formula  space group  system  method  remark  result
AuAl2  Fm-3m  slip by 1/2[1-10] on (111), between atomic planes 0.87 Å apart, between its closer planes  LDA on r2SCAN geometries  not checked against measurements  unstable stacking fault energy (relaxed only along the normal) 2168 mJ/m²
Hf  #194  slip by 1/3[-12-10] on the (10-10) plane, under 3% compressive strain along the plane's normal, counting the work against that constant stress  LDA on r2SCAN geometries  not checked against measurements  unstable stacking fault energy (relaxed only along the normal) 426 mJ/m²
Ru  #194  slip by 1/3[-12-10] on the (10-10) plane, under 2% compressive biaxial strain in the plane  r2SCAN meta-GGA  not checked against measurements  unstable stacking fault energy (also relaxed sideways) 1059 mJ/m²; fraction of the slip at the energy's maximum (also relaxed sideways) 0.63
BN  #186  slip by 1/3[-12-10] on the (10-10) plane, between atomic planes 0.73 Å apart, between its closer planes  r2SCAN meta-GGA  not checked against measurements  unstable stacking fault energy (also relaxed sideways) 3204 mJ/m²; fraction of the slip at the energy's maximum (also relaxed sideways) 0.3